We ran LAK on r2SCAN geometries on an O atom (bonded to 3 In and 1 Ga; 2.95 Å from the defect) at an O vacancy (charge 0; the missing O was bonded to 1 In and 3 Ga; nearest metals Ga at 1.8 Å, Ga at 2.3 Å, Ga at 2.3 Å, In at 2.4 Å and Ga at 3.6 Å) in amorphous InGaZnO₄ (remark: such values missed their lab check; a learned potential made the glass; it may ionize in a larger cell; the sign means little, as η is near 1) and found that its ¹⁷O quadrupole coupling C_Q (eQV_zz/h) is -2.56 MHz.
When a pair of neutral V and Te atoms in vacuum (lowest state identified, spin-unrestricted SCF) is calculated with scalar-relativistic r2SCAN, the ⟨S^2⟩ at 0.3 Å separation is 1.76, the ⟨S^2⟩ at 0.35 Å separation is 0.76, the ⟨S^2⟩ at 0.4 Å separation is 0.75, the ⟨S^2⟩ at 0.45 Å separation is 0.76, the ⟨S^2⟩ at 0.5 Å separation is 0.76 and the ⟨S^2⟩ at 0.6 Å separation is 0.76.
When a pair of neutral Ta and Bi atoms in vacuum (lowest state found, φ defined by V(r) = (Z_1Z_2e²/4πε_0r)φ(r)) is calculated with scalar-relativistic r2SCAN (remark: not checked against measurements; lacks spin-orbit coupling, which matters here), the φ(r = 1.2 Å) is 0.00207, the φ(r = 1.3 Å) is 0.00149, the φ(r = 1.4 Å) is 0.00106, the φ(r = 1.5 Å) is 0.000756, the φ(r = 1.6 Å) is 0.000530 and the φ(r = 1.8 Å) is 0.000236.
We ran r2SCAN+rVV10 on the reaction SiH2(NEt2)2 → SiH(NEt2)2* + H* (SiH2(NEt2)2 = bis(diethylamino)silane) at a full inhibitor layer of (dimethylamino)trimethylsilane (bound by SiMe3(NMe2) → SiC5H14N* + ½ H2; 1.9 per nm²), less one molecule per cell, on clean Ru(0001) (1.57 nm² of surface per supercell) (remark: the inhibitors move aside, over an unknown barrier) and found that its TS bond length of the reacting Si–H pair is 2.20 Å and its TS bond length of the reacting H–Ru pair is 1.64 Å.
We ran rev-vdW-DF2 on the surface reaction CO₂_ads → CO_ads + O_ads on NiSi(010) terminated by both Ni and Si atoms (axis convention b < a < c) and found that its length of the breaking C-O bond in the transition state is 1.83 Å, its transition-state imaginary-mode wavenumber with immobile slab atoms, sign dropped is 241 1/cm, its net charge on the adsorbate at the saddle point (Bader partitioning) is -1.36 e and its ZPVE correction to the forward barrier height is -0.05 eV.
We ran PBEsol ΔSCF on r2SCAN geometries on an O atom (bonded to 1 Al at 1.86 Å and 2 Hf at 2.07 to 2.09 Å; bonded to the added Al; 1.9 Å into the amorphous HfO2 from the electrode's outer plane) at Al on Ti's site (in the electrode's outer plane against the amorphous HfO2) in a stack of a-HfO₂/a-SiO₂ between TiN(001) electrodes with 1.7 extra O atoms per nm² (remark: atoms' shifts narrowly missed their lab check; one small model of the interface; the oxide's binding energies are probably too high) and found that its O 1s XPS peak position in binding energy (EF = 0, calibrated to one measured peak) is 530.77 eV.
When a pair of neutral Fe and Lu atoms in vacuum (lowest state found, φ defined by V(r) = (Z_1Z_2e²/4πε_0r)φ(r)) is calculated with scalar-relativistic r2SCAN (remark: not checked against measurements), the φ(r = 0.3 Å) is 0.114, the φ(r = 0.35 Å) is 0.0884, the φ(r = 0.4 Å) is 0.0682, the φ(r = 0.45 Å) is 0.0530, the φ(r = 0.5 Å) is 0.0419 and the φ(r = 0.6 Å) is 0.0269.
When interstitial Cu at the Σ5 (210)[001] symmetric tilt grain boundary in diamond-cubic Si (q = +1, areal solute density of 1 per 0.99 nm²) is calculated with GGA-PBEsol (remark: not checked against measurements; no finite-size charge correction), the solute binding energy at the most stable site relative to an interstitial site in bulk Si, negative if bound is -0.42 eV.
When Si on Al's site next to a vacancy of Al in α-Al2O3 (space group R-3c) (charge +1, spin 3/2, about C3 symmetry, nucleus: Al with 6 O at 1.85 to 1.96 Å, 4.0 Å from the atom with the most spin, mean of 3 alike) is calculated with DD-PBE0 on HSE06 geometries (remark: the ground state is unsure; the isotropic part lacks core polarization), the ²⁷Al isotropic hyperfine coupling constant is 1.62 MHz and the b(²⁷Al) = (A∥ − A_iso)/2 is 0.62 MHz.
We ran r2SCAN+rVV10 on the reaction SiH3* + H* → SiH2* + H2(g) (elimination from an adsorbed fragment; the group's H leaves with the other site's H) at two neighbouring top atoms (C-SiH3 and C-H) on otherwise H-passivated 4H-SiC (0001̄) surface (simulation box cross-sectional area: 0.98 nm2) and found that its zero-point correction to the activation barrier is -0.13 eV and its zero-point correction to the reaction energy (to the separated products) is -0.23 eV.
We ran scalar-relativistic ωB97M-V on a pair of neutral Ni and Xe atoms in vacuum (pair energy minus the sum of the isolated-atom energies, lowest state found) (remark: not checked against measurements) and found that its pair potential V(r) at r = 0.7 Å is 706.3 eV, its pair potential V(r) at r = 0.8 Å is 429.0 eV, its pair potential V(r) at r = 0.9 Å is 259.6 eV, its pair potential V(r) at r = 1 Å is 158.3 eV, its pair potential V(r) at r = 1.1 Å is 98.45 eV and its pair potential V(r) at r = 1.2 Å is 62.32 eV.
We ran B3LYP-D4/C-PCM on the first intermediate in the aqueous cleavage of the Si-O bond of SiF3-OB(OH)3⁻ (a cluster model of borosilicate glass) by water (3 further explicit waters, in pure water, associative path; at this point: adduct) and found that its interatomic distance r(Si-O) for the bond to the departing group is 1.599 Å.
When a single Cu adatom on Ag(1 ML, pseudomorphic)/Mo(110) is calculated with transition-state theory on RPBE with r2SCAN+rVV10's prefactor (remark: not checked against measurements; the clean slab's structure differs between functionals; the added element's arrangement is assumed), the site-to-site jump frequency per path along the easiest direction at 25 °C is 3.7e+08 s⁻¹, the site-to-site jump frequency per path along the easiest direction at 100 °C is 2.2e+09 s⁻¹, the site-to-site jump frequency per path along the easiest direction at 250 °C is 1.6e+10 s⁻¹ and the site-to-site jump frequency per path along the easiest direction at 400 °C is 4.8e+10 s⁻¹.
We ran r2SCAN+rVV10 on rutile TiO₂ codoped with 1 Al_Ti and 1 Sb_Ti per 8 f.u. (lowest-energy config. found, stress = 0, s.g. Imm2) (remark: not checked against measurements) and found that its CN_eff(Sb) is 6, its maximum antimony offset with respect to its site in the ideal structure is 0.02 Å, its mean aluminum–ligand distance is 1.919 Å, its minimum bond length around Al is 1.897 Å, its CN_eff(Al) is 6 and its maximum aluminum offset with respect to its site in the ideal structure is 0.02 Å.
When a Ruddlesden-Popper Sr₃Ti₂O₇ supercell (2 f.u.) containing 2 K on the Sr sublattice and 2 Ta on the Ti sublattice (lowest arrangement found, stress-free, space group C2, the ideal Ruddlesden-Popper cell's axes a ≤ b, single domain at 0 K and fixed strain) is calculated with r2SCAN+rVV10 with PBEsol's Born charges and ε∞ (remark: this method missed its lab check), the ⟨εs⟩ is 59.8, the static k-value in the a direction is 82.0, the static εr along b is 82.5 and the static permittivity εc is 14.8.
When the gas-phase dissociative electron attachment e⁻ + Si(CH2SiMe3)F3 → SiF3⁻ + CH2SiMe3 is calculated with PBE0-D3(BJ)//ωB97X-D3(BJ) (remark: not checked against measurements), the thermodynamic threshold energy at 0 K is 1.99 eV.
We ran scalar-relativistic r2SCAN on a pair of neutral Cl and Pb atoms in vacuum (lowest state found, impact parameter b = 0, vs. Ecm) (remark: not checked against measurements) and found that its classical turning point at 300 eV is 0.867 Å, its classical turning point at 1000 eV is 0.624 Å and its classical turning point at 3000 eV is 0.4355 Å.
We ran HSE06-D3(BJ)//r2SCAN+rVV10 on the reaction H* + H* → H2(g) (recombinative desorption) at neighbouring atoms of two dimers in one row (Ge-H and Ge-H) on otherwise clean Ge (001)-2×1 surface with +1.5% in-plane lattice strain (slab model with a 2.64 nm² lateral cell) (remark: not checked against measurements) and found that its ΔE to the non-interacting products (reaction energy) is 0.98 eV, its surface reaction energy excluding product desorption is 0.89 eV and its energy required to desorb the gaseous product is 0.09 eV.
When a substrate-free ZrO₂ film 6 cation layers thick, cut parallel to the (001) plane of the tetragonal P42/nmc crystal (orientation given for a 3.6 × 3.6 × 5.2 Å bulk cell, each surface carrying 2 adsorbed NH₃ per 26 Å²) is calculated with one-shot HSE06 on r2SCAN+rVV10 orbitals and geometries (remark: not checked against measurements; it may have no barrier to the lower form; sensitive to the arrangement of H; only metastable), the ionisation energy change ΔIE from the bare film (bulk band-edge reference, two-face average) is -3.62 eV.
When an In atom (neighbours O at 2.05, 2.12, 2.16, 2.19 and 2.23 Å; H at 2.02 Å; nearest metal Zn at 3.01 Å; 2.02 Å from the defect) at interstitial H (charge 0; as H on metal; nearest metals Zn at 1.8 Å, Zn at 1.9 Å, In at 2.0 Å, Zn at 2.4 Å and Ga at 3.2 Å) in amorphous multicomponent oxide with In, Ga and Zn cations in a mole ratio of 2:1:1 is calculated with r²SCAN (remark: a learned potential made the glass; this method's Ga and In couplings were 30 to 70% too small in two measured radicals; the isotropic part lacks core polarization; this form is never the stable one in HSE06), the isotropic ¹¹⁵In HFCC is -134 MHz, the A_min(¹¹⁵In) (hyperfine principal value of smallest magnitude) is -104 MHz, the ¹¹⁵In hyperfine coupling tensor principal component (intermediate in magnitude) is -147 MHz and the A_max(¹¹⁵In) (hyperfine principal value of largest magnitude) is -151 MHz.
We ran LAK + Boltzmann transport with a constant mean free path on CsCl-type ScPd (after r2SCAN structural relaxation) (remark: not checked against measurements) and found that its transverse ordinary magnetoresistance Δρ/ρ0 (three-axis mean, B × mean free path = 100 T·nm) is 0.46 %, its transverse ordinary magnetoresistance Δρ/ρ0 (three-axis mean, B × mean free path = 1000 T·nm) is 14 %, its longitudinal orbital MR (three-axis average, field × mean free path = 100 T nm) is 0.31 % and its longitudinal orbital MR (three-axis average, field × mean free path = 1000 T nm) is 8.7 %.
When gaseous TiF(NH2)⁻ (doublet, anion of: amidofluorotitanium) is calculated with ωB97X-D3(BJ), the distance between the titanium and fluorine atoms is 1.854 Å, the distance between the titanium and nitrogen atoms is 1.950 Å and the F-Ti-N bond angle is 144 °.
When PdSb2 (space group Pa-3) (r2SCAN structure) is calculated with HSE06 + Boltzmann transport with a constant relaxation time (remark: the same calculation in r2SCAN missed its lab check on Hall coefficients for a constant mean free path), the ordinary low-field Hall coefficient RH at 295 K (negative for electrons) is 0.584 ×10⁻¹⁰ m³/C.
We ran r2SCAN+rVV10//rev-vdW-DF2 on the reaction Ni(CO)4* → Ni(CO)3* + CO* on Al/Ni-terminated NiAl(110) precovered with 4.3 C2H5 per nm² (slab area 0.94 × 10⁻¹⁴ cm² per cell) (remark: the same calculation in rev-vdW-DF2 missed its lab check on clean surfaces' barriers; the layer rearranges into a higher form than its reference, and a lower one may exist) and found that its intrinsic activation energy of the surface step, from the adsorbed reactant is 0.33 eV and its transition-state energy relative to the gas-phase reactant is -0.25 eV.
We ran LAK on r2SCAN geometries on an In atom (bonded to 5 O; 3.52 Å from the defect) at interstitial H (charge +1; as a hydroxyl; nearest metals In at 2.6 Å, In at 2.6 Å, In at 2.7 Å, Ga at 2.8 Å and Ga at 2.9 Å) in amorphous multicomponent oxide with In, Ga and Zn cations in a mole ratio of 3:1:2 (remark: such values missed their lab check, which had only other elements; a learned potential made the glass) and found that its ¹¹⁵In NQCC (C_Q) is 337 MHz.
When a free-standing (001) film of 6 cation layers cut from polar orthorhombic (Pca21) Hf0.5Zr0.5O2 (polar axis c, Hf and Zr in alternate planes, at +3% biaxial strain, bare, faces named by its polarization as cut) is calculated with r2SCAN+rVV10 (remark: not checked against measurements; the film left that phase as it relaxed, and what it became depends on the search), the mean M–(μ_2-O) bond distance on the face with negative bound charge is 1.97 Å, the average Bader charge of O bonded to 2 cations at the negative polar face is -1.21 e, the mean M–(μ_4-O) bond distance on the face with negative bound charge is 2.26 Å and the average Bader charge of O bonded to 4 cations at the negative polar face is -1.39 e.
When a two-dimensional CuInP₂S₆ monolayer of the CuInP₂S₆ type (ε_biaxial = +2%, optimized from a polar input structure, P along +z) is calculated with HSE06 on r2SCAN+rVV10 geometries (remark: not checked against measurements), the 2D electric polarization along the upward surface normal is 4.480 pC/m and the electrostatic potential difference (top vacuum minus bottom vacuum) is 0.505 V.
When (cyclopentadienyl)tris(dimethylamido)hafnium adsorbed on a full inhibitor layer of trimethylamine (bound by NMe3 → C3H8N* + ½ H2; 3.4 per nm²), less one molecule per cell, on bare W(110) (1.48 nm² cell) is calculated with transition-state theory on optB88-vdW//r2SCAN+rVV10 (remark: not checked against measurements; with estimated vibrations), the Arrhenius Ea for molecular desorption at 250 °C is 1.11 eV, the log10[k_des,mol (s⁻¹)] at 150 °C is 5.9, the log10[k_des,mol (s⁻¹)] at 250 °C is 8.4 and the log10[k_des,mol (s⁻¹)] at 350 °C is 10.1.
We ran r2SCAN+SOC on Ru4Al3B2 (space group P4/mmm) (r2SCAN structure) and found that its ballistic conductance per unit area across the (001) plane is 0.446 ×10¹⁵ S/m², its ballistic conductance per unit area across the (100) plane is 0.252 ×10¹⁵ S/m², its ballistic conductance per unit area across the (110) plane is 0.260 ×10¹⁵ S/m², its ballistic conductance per unit area across the (101) plane is 0.429 ×10¹⁵ S/m² and its ballistic conductance per unit area across the (111) plane is 0.414 ×10¹⁵ S/m².
We ran HSE06-D3(BJ)//r2SCAN+rVV10 on the reaction Ru(EtCp)* + H2 → RuH* + EtCpH on AlN(0001), with NH2 on three in four of the top Al atoms and NH3 on the rest, carrying the product of N-H* + Ru(EtCp)2 → N-Ru(EtCp)* + EtCpH (1.00 nm² cell) (remark: not checked against measurements; the polar slab has an unscreened field; the precursor's own reaction is doubtful; the reference surface relaxed to a lower form) and found that its ΔEr for forming the adsorbed products from the non-interacting reactants is 0.98 eV.
When ZrBe₅ (space group P6/mmm, #191) (after r2SCAN structural relaxation) is calculated with r2SCAN + Boltzmann transport with a constant mean free path (remark: this method missed its lab check), the Hall carrier concentration nH at 295 K (from the magnitude of the mean RH) is 0.856 ×10²² cm⁻³ and the μ_Hall/ℓ (T = 295 K, MFP ℓ in nm) is 3.74 cm2/V·s.
When a vacancy–H defect pair (V_{O}–Hᵢ) in bixbyite In₂O₃ (space group Ia3̄, #206) (charge +1, atom: O with 4 In at 2.11 to 2.28 Å, 2.7 Å from the defect) is calculated with HSE06 ΔSCF on r2SCAN geometries (remark: such values missed their lab check; the H fills the vacancy), the O 1s binding energy shift with respect to the pristine bulk is 0.63 eV.